Calculated properties

According to r2SCAN+rVV10, W₃RhP₂ in P2₁/m, #11 has a formation energy of -0.21 eV per atom.
According to DFT (r2SCAN), diiron triselenide (Fe₂Se₃) in R3̄c, #167 has a formation energy of -0.31 eV per atom.
At the r2SCAN+rVV10 level, La2SiN2S2 in P21/c shows a formation energy of -1.90 eV per atom.
According to r2SCAN+U, LiMnRhO4 in P4122 has a formation energy of -1.74 eV per atom.
At the r2SCAN+U level, SrFeVO₅ in C2/c, #15 shows a formation energy of -2.52 eV per atom.
According to r2SCAN+rVV10, Zr₂O₄(CO₂) in R3̄m, #166 has a formation energy of -2.81 eV per atom.
At the DFT (r2SCAN) level, CaBe₃O₄ in Pca2₁, #29 shows a formation energy of -2.95 eV per atom.
At the DFT (r2SCAN) level, CsMnIrH6 in P312 shows a formation energy of -0.31 eV per atom.
At the r2SCAN+rVV10 level, Ge₃SiTe₅ in P31m, #157 shows a formation energy of -0.07 eV per atom.
According to DFT (r2SCAN), Mg₅Ga₂O₈ in P3̄m1, #164 (no spin) has a formation energy of -2.65 eV per atom.
According to DFT (r2SCAN), Ca₂Mn₂N₃H in Cmcm, #63 has a formation energy of -0.78 eV per atom.
At the DFT (r2SCAN) level, Sc₃WN₅ in P1̄, #2 shows a formation energy of -1.55 eV per atom.
According to DFT (r2SCAN), CaAgSe₂ in Cm, #8 has a formation energy of -1.19 eV per atom.
At the r2SCAN+U level, CoGaNbO₆ in P1̄, #2 shows a formation energy of -2.04 eV per atom.
At the hybrid DFT (HSE06) level, La₂AgTiO₆ in P2₁/c, #14 shows a formation energy of -2.72 eV per atom.
According to DFT (r2SCAN), GaZr₂MoN₅ in P1, #1 has a formation energy of -1.17 eV per atom.
At the r2SCAN+rVV10 level, Cr2RuSb6 in P21/c shows a formation energy of -0.15 eV per atom.
At the HSEsol level, silver orthovanadate (Ag₃VO₄) in P2₁/c, #14 shows a formation energy of -1.12 eV per atom.
According to r2SCAN+rVV10, SiAs₂S₅ in P2₁/c, #14 has a formation energy of -0.37 eV per atom.
At the r2SCAN+rVV10 level, K₂SiAs₂ in Ibam, #72 shows a formation energy of -0.58 eV per atom.
According to r2SCAN+rVV10, HgNiSe₂ in P6₃/m, #176 has a formation energy of -0.10 eV per atom.
At the DFT (r2SCAN) level, SrAg2F4 in I4/mmm shows a formation energy of -2.45 eV per atom.
According to DFT (r2SCAN), ZrMnSn in Pnma, #62 has a formation energy of -0.41 eV per atom.
At the DFT (r2SCAN) level, LuIrO₄ in P2₁/c, #14 shows a formation energy of -2.05 eV per atom.